First-principles data

gaseous AlH2Me, name: dihydrido(methyl)aluminium by ωB97X-D3(BJ) → distance from the aluminum centre to a ligand hydrogen atom 1.587 Å, aluminum–carbon distance 1.951 Å, min ∠C-Al-H 120 degrees, ∠(C–Al–H)_max 121 degrees, angle between two Al–H bonds 119 degrees
amorphous HfO$_2$ surface with an OH density of 6.7 nm⁻², reaction ZrCp(NMe2)3 → Zr(C5H5)(NMe2)2* + NMe2* (ZrCp(NMe2)3 = (cyclopentadienyl)tris(dimethylamido)zirconium), lateral cell area: 1.19 nm² by ωB97M-V//r2SCAN+rVV10 (remark: r2SCAN+rVV10 missed its lab check on barriers; a lower path may exist; includes a rearrangement of the surface; one patch of a glass that a learned potential made; the saddle may be that of another motion) → transition-state energy relative to the adsorbed state 1.58 eV
aqueous conversion of [Ni(C5H7O2)(OH)(H2O)3] (octahedral, triplet, ligand bound by 2 carbonyl O) to [Ni(C5H7O2)(OH)(H2O)2] (square pyramidal, triplet, ligand bound by 2 carbonyl O), balanced by liquid water; ligand, in any protonation state: acetylacetonate by LC-ωPBE-D3(BJ)/SMD//B3LYP-D4 with no outer waters (remark: not checked against measurements) → Gibbs energy change under standard-state conditions at 25 °C -1.0 kJ/mol
Ir(CH3C(O)CHC(CH2)O)(CO)2 adsorbed on Al/Ir-terminated IrAl(110) by rev-vdW-DF2 (remark: this method missed its lab check) → E$_f$ (vs. Ir(s), CH$_4$(g), H$_2$O(g), H$_2$(g)) 7.09 eV
gallium nitride (GaN) (P6$_3$mc), Li interstitial at the (0001) I1 stacking fault, charge state +1 by r²SCAN (remark: not checked against measurements) → minimum segregation energy over sites in the planar fault, for the side of the polar fault on which the defect has the lower energy, negative if bound to the fault -0.264 eV
gas-phase reaction ZnMe2(OMe2) → ZnMe2 + Me2O by ωB97M-V//PBE0-D3(BJ) (remark: not checked against measurements) → bond dissociation enthalpy, ΔH_298 24.9 kJ/mol, ΔG$_{rxn}$ at 298 K and 1 bar -16 kJ/mol, ΔG$_{rxn}$ at 500 K and 1 bar -45 kJ/mol, ΔG$_{rxn}$ at 700 K and 1 bar -73 kJ/mol
rhombohedral aluminium fluoride, interstitial Cr by r2SCAN with HSE06 band edges (remark: a lower state may be missing; less sure for a partly filled d or f shell; an unsure finite-size correction; the host's gap may be too narrow; the guest may have taken a host atom's site) → (2+/3+) charge transition level above the VBM 3.44 eV, (2+/3+) charge transition level below the CBM 7.07 eV
uncovered (111) face of CoSi$_2$ with a terminal silicon–cobalt–silicon trilayer, surface Si atom (bonded to Co, and to F and N of the adsorbate; 0.6 Å above the adsorbate-free surface's top heavy atom) beside reacted NF3 (split into N (on Co and Si) and 3 × F (on Si)), 0.91 nm⁻² coverage by PBEsol ΔSCF on r2SCAN+rVV10 geometries (remark: its lab check passed, but had no case like this; other products may be lower) → E$_B$(Si 2p3/2) (E$_F$ = 0, calibrated to one experimental line) 100.44 eV, Si 2p3/2 core-level shift with respect to the substrate line 0.87 eV